* α-cristobalite SiO2 (101) with silanol number αOH = 4.9 nm⁻² (single silanols), O atom (in C6H20HfN3O3Zr; bonded to H and Zr; accepting an H bond from O) of the adsorbed product of the step Zr-O-H* + Hf(NMe2)4 → Zr-O-Hf(NMe2)3* + HNMe2 (earlier: ZrCl4 binds at O-H and loses Cl as HCl, then H2O replaces the grafted group's Cl with OH, releasing HCl (three times)), adsorbate coverage of 0.61 per nm²: HSE06 ΔSCF on r2SCAN+rVV10 geometries (remark: not checked against measurements; the product may have lower forms) ΔEB(O 1s) relative to O bound to 2 H in H2O(g) -2.09 eV
* α-Al2O3 (R-3c), Nb on Al's site, charge +2, atom: O with 1 Nb at 1.89 Å and 3 Al at 1.90 to 2.08 Å, 1.9 Å from the defect: r2SCAN ΔSCF (remark: such values missed their lab check) O 1s core-level binding energy shift from the defect-free crystal 1.48 eV, O 1s initial-state CLS vs. defect-free bulk 2.15 eV, ΔEB(O 1s) due to final-state effects (vs. the pristine host) -0.67 eV
* IGZO (#10), substitutional F impurity at the O site (F_O), Ga and Zn ordered in rows, charge +1, on the O site with 1 Zn at 1.98 Å and 3 In at 2.15 to 2.17 Å, atom: O with 1 Zn at 2.02 Å and 3 In at 2.13 to 2.19 Å, 2.8 Å from the defect: PBEsol ΔSCF on r2SCAN geometries (remark: such values missed their lab check) O 1s core-level shift relative to the same site in the perfect crystal 0.56 eV, ΔEB(O 1s) relative to the perfect-crystal O site average 0.32 eV
* amorphous oxide of Ga and Zn in the atomic ratio 1:2, O atom (neighbours Ga at 1.95 Å (which has 4 O), Ga at 1.95 Å (4 O), Ga at 1.97 Å (3 O), Zn at 2.20 Å (4 O); 2.59 Å from the defect) at an O vacancy (charge 0; the missing O was bonded to 2 Ga and 2 Zn; nearest metals Ga at 1.6 Å, Ga at 1.7 Å, Zn at 2.6 Å, Zn at 2.8 Å and Zn at 3.3 Å): HSE06 ΔSCF on r2SCAN geometries (remark: not checked against measurements; a learned potential made the glass; includes a lasting rearrangement of the glass) O 1s chemical shift in binding energy, referenced to the average of all O sites in the defect-free film 1.14 eV
* amorphous oxide of In and Ga in the atomic ratio 3:1, O atom (of a hydroxyl; neighbours In at 2.17 Å (which has 6 O), Ga at 2.17 Å (6 O), In at 2.34 Å (5 O); H at 0.979 Å; 0.98 Å from the defect) at an O vacancy holding two H (charge +2; as one H on metal and a hydroxyl; the missing O was bonded to 3 In; nearest metals In at 1.8 Å, In at 2.2 Å, In at 2.3 Å, In at 3.7 Å and In at 3.7 Å): r2SCAN ΔSCF (remark: a learned potential made the glass; without the cell's charged background, about 0.2 eV higher per unit of positive charge) O 1s chemical shift in binding energy, referenced to the average of all O sites in the defect-free film 1.48 eV
* amorphous oxide with a metal composition of In:Ga:Zn = 4:1:1, O atom (of a hydroxyl; neighbours In at 2.07 Å (which has 6 O), In at 2.21 Å (4 O), In at 2.54 Å (7 O); H at 0.973 Å; 0.97 Å from the defect) at interstitial H (charge -1; as a hydroxyl; nearest metals In at 2.4 Å, In at 2.5 Å, In at 2.8 Å, In at 2.9 Å and In at 2.9 Å): HSE06 ΔSCF on r2SCAN geometries (remark: a learned potential made the glass; it may ionize in a larger cell; metals trap two of the electrons, and in HSE06 such forms are almost never as stable as charge +1; includes a lasting rearrangement of the glass; without the cell's charged background, about 0.2 eV higher per unit of positive charge) O 1s chemical shift in binding energy, referenced to the average of all O sites in the defect-free film 1.59 eV
* amorphous oxide with a metal composition of In:Ga:Zn = 3:1:2, O atom (of a hydroxyl; neighbours Zn at 1.94 Å (which has 4 O), Zn at 2.11 Å (4 O), In at 2.30 Å (6 O); H at 0.975 Å; 0.98 Å from the defect) at interstitial H (charge +1; as a hydroxyl; nearest metals Zn at 2.3 Å, Zn at 2.5 Å, Zn at 2.5 Å, In at 2.6 Å and In at 2.7 Å): HSE06 ΔSCF on r2SCAN geometries (remark: a learned potential made the glass; without the cell's charged background, about 0.2 eV higher per unit of positive charge) O 1s chemical shift in binding energy, referenced to the average of all O sites in the defect-free film 2.00 eV
* hydroxylated monoclinic HfO2(-111), with 2.3 terminal OH and 2.3 bridging OH per nm², O atom (bonded to H and O, and to Hf of the surface; donating an H bond to O) of intact adsorbed H2O2, coverage 0.76 per nm²: PBEsol ΔSCF on r2SCAN+rVV10 geometries (remark: not checked against measurements; less sure, as electrons probably drifted into a level that the hole pulls down) ΔBE(O 1s) vs. O bonded to H and O in H2O2(g) -2.24 eV